Calculated properties

single Mo adatom on Al(111) with 0.25 ML Zn substituted into the top layer
functional: r2SCAN+rVV10
remark: a lower site may have been missed; the adatom is metastable, as it's lower once it enters or rearranges the surface; the adatom is partly embedded, or the surface buckles under it; functionals disagree on its spin; the added element's arrangement is assumed
energy change on exchange with a surface atom: -3.107 eV